Simulation summary

Calculations on Li₈ZrW₆N₁₂ (space group C2/m) with HSE06 yield a computed energy gap of 1.21 eV.